Computed values

[binary-encounter-Bethe (BEB) theory on G0W0 levels//ωB97X-D3(BJ)] gaseous ClF, name: chlorine monofluoride (remark: not checked against measurements): electron-impact ionisation rate coefficient for Maxwellian electrons at kT = 2 eV = 3.6e-17 m³/s, electron-impact ionisation rate coefficient for Maxwellian electrons at kT = 3 eV = 4.2e-16 m³/s, electron-impact ionisation rate coefficient for Maxwellian electrons at kT = 5 eV = 3.6e-15 m³/s, electron-impact ionisation rate coefficient for Maxwellian electrons at kT = 10 eV = 2.3e-14 m³/s
[binary-encounter-Bethe (BEB) theory on G0W0 levels//ωB97X-D3(BJ)] gaseous NH2, name: amino radical (remark: not checked against measurements): electron-impact ionisation rate coefficient for Maxwellian electrons at kT = 2 eV = 2.9e-17 m³/s, electron-impact ionisation rate coefficient for Maxwellian electrons at kT = 3 eV = 3.3e-16 m³/s, electron-impact ionisation rate coefficient for Maxwellian electrons at kT = 5 eV = 2.6e-15 m³/s, electron-impact ionisation rate coefficient for Maxwellian electrons at kT = 10 eV = 1.6e-14 m³/s
[binary-encounter-Bethe (BEB) theory on G0W0 levels//ωB97X-D3(BJ)] gaseous BeI2, name: beryllium diiodide (remark: not checked against measurements): electron-impact ionisation rate coefficient for Maxwellian electrons at kT = 2 eV = 5.8e-16 m³/s, electron-impact ionisation rate coefficient for Maxwellian electrons at kT = 3 eV = 4.5e-15 m³/s, electron-impact ionisation rate coefficient for Maxwellian electrons at kT = 5 eV = 2.6e-14 m³/s, electron-impact ionisation rate coefficient for Maxwellian electrons at kT = 10 eV = 1.1e-13 m³/s
[binary-encounter-Bethe (BEB) theory on G0W0 levels//ωB97X-D3(BJ)] gaseous AsH(tBu), name: (tert-butyl)hydridoarsenic (remark: not checked against measurements): electron-impact ionisation rate coefficient for Maxwellian electrons at kT = 2 eV = 5.9e-16 m³/s, electron-impact ionisation rate coefficient for Maxwellian electrons at kT = 3 eV = 4.2e-15 m³/s, electron-impact ionisation rate coefficient for Maxwellian electrons at kT = 5 eV = 2.5e-14 m³/s, electron-impact ionisation rate coefficient for Maxwellian electrons at kT = 10 eV = 1.2e-13 m³/s
[binary-encounter-Bethe (BEB) theory on G0W0 levels//ωB97X-D3(BJ)] gaseous Hf(SH), name: (sulfanyl)hafnium (remark: not checked against measurements): electron-impact ionisation rate coefficient for Maxwellian electrons at kT = 2 eV = 2.1e-15 m³/s, electron-impact ionisation rate coefficient for Maxwellian electrons at kT = 3 eV = 9.7e-15 m³/s, electron-impact ionisation rate coefficient for Maxwellian electrons at kT = 5 eV = 3.8e-14 m³/s, electron-impact ionisation rate coefficient for Maxwellian electrons at kT = 10 eV = 1.3e-13 m³/s
[binary-encounter-Bethe (BEB) theory on G0W0 levels//ωB97X-D3(BJ)] gaseous Ir(CO)4, name: tetracarbonyliridium (remark: not checked against measurements): electron-impact ionisation rate coefficient for Maxwellian electrons at kT = 2 eV = 7.2e-16 m³/s, electron-impact ionisation rate coefficient for Maxwellian electrons at kT = 3 eV = 4.3e-15 m³/s, electron-impact ionisation rate coefficient for Maxwellian electrons at kT = 5 eV = 2.4e-14 m³/s, electron-impact ionisation rate coefficient for Maxwellian electrons at kT = 10 eV = 1.2e-13 m³/s
[binary-encounter-Bethe (BEB) theory on G0W0 levels//ωB97X-D3(BJ)] gaseous ReH4, name: rhenium tetrahydride (remark: not checked against measurements): electron-impact ionisation rate coefficient for Maxwellian electrons at kT = 2 eV = 5e-16 m³/s, electron-impact ionisation rate coefficient for Maxwellian electrons at kT = 3 eV = 3.2e-15 m³/s, electron-impact ionisation rate coefficient for Maxwellian electrons at kT = 5 eV = 1.7e-14 m³/s, electron-impact ionisation rate coefficient for Maxwellian electrons at kT = 10 eV = 7.5e-14 m³/s
[binary-encounter-Bethe (BEB) theory on G0W0 levels//ωB97X-D3(BJ)] gaseous PH(NMe2), name: (dimethylamido)hydridophosphorus (remark: not checked against measurements): electron-impact ionisation rate coefficient for Maxwellian electrons at kT = 2 eV = 7.5e-16 m³/s, electron-impact ionisation rate coefficient for Maxwellian electrons at kT = 3 eV = 4.2e-15 m³/s, electron-impact ionisation rate coefficient for Maxwellian electrons at kT = 5 eV = 2.2e-14 m³/s, electron-impact ionisation rate coefficient for Maxwellian electrons at kT = 10 eV = 9.8e-14 m³/s